Within r²SCAN, LaNi4Si4 (I4/m) is found to have a V/N of 14.7 Å3/atom. Within r²SCAN, Pd3 Sb8 Zn1 (R-3) is found to have a V/N of 23.6 Å3/atom. Within r²SCAN, h-ScRuSi is found to have a V/N of 15.3 Å3/atom. Au1 Ba4 Br2 Ir1 (P2/m) was studied in r²SCAN+rVV10, where its V/N equals 35.8 Å3/atom. Cl8 Li2 Pb1 Tc1 (P-1) was studied in r²SCAN+rVV10, where its V/N equals 24.2 Å3/atom. O1 Se2 Tl6 (C2/m) was studied in r²SCAN+rVV10, where its V/N equals 27.9 Å3/atom. Within r²SCAN+rVV10, As2 K2 Pt1 Se6 (P-3) is found to have a V/N of 26.7 Å3/atom. Ga4 Ir1 Sc1 (Cmcm) was studied in r²SCAN, where its V/N equals 17.0 Å3/atom.